[rev-vdW-DF2//r²SCAN+rVV10] WOCl4 adsorbed on a free monolayer of MoS2, coverage 0.72 per nm², intact (remark: not checked against measurements): binding energy to the surface (negative if bound) = -0.50 eV
[harmonic transition-state theory on RPBE//rev-vdW-DF2] the reaction cyclo[C(CH2CH3)(SiI2)CHCHCHCH]* → cyclo[C(CH2CH3)(SiI)CHCHCHCH]* + I* on Ru/Si-terminated CsCl-type RuSi(110): log10 of the rate constant of the forward reaction in s⁻¹ at 200 °C = 3.0, log10 of the rate constant of the forward reaction in s⁻¹ at 300 °C = 4.3, log10 of the rate constant of the forward reaction in s⁻¹ at 400 °C = 5.3, lg(k_rev/s⁻¹) at 300 °C, site-normalised, unit coverages = 5.9
[r²SCAN] Ta2N (P-31m), Li migration by the vacancy mechanism, on Ta's site, paired with a vacancy of Ta, rich limits set by the pure elements or spontaneous vacancies, ignoring other compounds (remark: this method missed its lab check; diffusion in real samples may be far faster): Q with thermal equilibrium vacancies (Ta-rich limit) = 5.93 eV, Q with thermal equilibrium vacancies (N-rich limit) = 4.39 eV
[DD-r²SCAN] α-Al2O3 (R-3c, rhombohedral), Rh_Al defect, in its lowest form at each charge (remark: not checked against measurements): (+/0) level relative to the valence band maximum = 2.46 eV, ∂(ε(+1/0) − E_VBM)/∂P = 2 meV/GPa, pressure coefficient of the energy separation from the (+1/0) level up to the CBM = 49 meV/GPa
[rev-vdW-DF2//r²SCAN+rVV10] clean W(110), reaction C5H5* + H* → CpH (ligand's removal by adsorbed hydrogen; following CpH → C5H5* + H*), 1.13 nm² cell (remark: not checked against measurements): reaction energy with products at infinite separation = 3.19 eV, reaction energy to the adsorbed products, before desorption = 0.75 eV, E_des of the gaseous product = 2.44 eV
[HSE06] β-Si3N4, O_N–Mg_Si complex, in its lowest form at each charge (remark: not checked against measurements): formation energy change ΔE_form at the VBM for defect charge -1 and a -1.5% hydrostatic change in cell volume = 178 meV, formation energy change ΔE_form at the VBM for defect charge -1 and a +1.5% hydrostatic change in cell volume = -182 meV, change in defect formation energy at -2% biaxial strain in the (001) plane for charge state -1, with the Fermi level at the VBM = 226 meV, change in defect formation energy at +2% biaxial strain in the (001) plane for charge state -1, with the Fermi level at the VBM = -310 meV, formation enthalpy change of the defect in charge state -1 with uniaxial loading along [100] to -1% strain, preferred orientation, Fermi energy at the valence-band edge = -9 meV, formation enthalpy change of the defect in charge state -1 with uniaxial loading along [100] to +1% strain, preferred orientation, Fermi energy at the valence-band edge = -89 meV
[PBE0-D3(BJ)//ωB97X-D3(BJ)] dissociative (e,2e) reaction of gas-phase ZnH(SiH3) leading to neutral Zn(SiH3) and the H⁺ ion (remark: not checked against measurements): 0 K thermochemical threshold energy = 16.71 eV
[HSE06+rVV10 on r²SCAN+rVV10 geometries] single Ti atom on S-deficient freestanding monolayer 1H-WS2, two neighbouring S atoms removed from the top surface, where it lands from above, in a periodic sheet of 79 atoms: HOMO energy referenced to vacuum at the atom-bearing face = -5.73 eV, lowest unoccupied level relative to vacuum on the atom side = -4.12 eV
[r²SCAN ΔSCF] glassy InGaZnO4, In atom (with a share of the trapped electrons; neighbours O at 2.12, 2.16, 2.29 and 2.34 Å; nearest metal In at 2.75 Å; 3.36 Å from the defect) at interstitial H (charge -1; as a hydroxyl; nearest metals Zn at 2.4 Å, Ga at 2.4 Å, Zn at 2.5 Å, In at 2.7 Å and In at 2.8 Å) (remark: not checked against measurements; a learned potential made the glass; metals trap two of the electrons, and in HSE06 such forms are almost never as stable as charge +1; without the cell's charged background, about 0.2 eV higher per unit of positive charge): In 3d core-level binding energy shift relative to the In average in the defect-free film = -0.42 eV
[CCSD(T)//ωB97X-D3(BJ)] capture of a free electron by vapor-phase GaH3(PH3) with dissociation to GaH3⁻ + PH3 (remark: not checked against measurements): 0 K thermochemical threshold energy = 0.17 eV
[LC-ωPBE-D3(BJ)/SMD//B3LYP-D4] F⁻-mediated splitting of In(OH)F(H2O)-NHIn(OH)2(H2O) (InN model cluster) at its In–N bond under aqueous conditions, 3 further explicit waters, etchant at 1 mol/L, a path on which the metal first binds the new group (remark: this method missed its lab check; the change with temperature is unreliable; the metal has fewer neighbors than in many solids, so may react far more easily than its film; the metal may hold too few waters; ωB97M-V's barriers on metals are below measured ones; forms with a further bridge, which can be much lower, were left out): log10 of the Eyring rate constant per bond (s⁻¹) at 80 °C and 1 M etchant = 2.7
[RPBE//r²SCAN+rVV10] α-AlF3 (01-12) surface with one additional AlF3 unit on it, reaction Al* + 3 F* + 2 Sn(acac)2(g) → AlF(acac)2(g) + 2 SnF(acac)(g) at the added Al atom (originally bonded to 5 F), 1.92 nm² cell (remark: r2SCAN+rVV10 missed its lab check on which materials etch): overall reaction energy per atom removed = 0.17 eV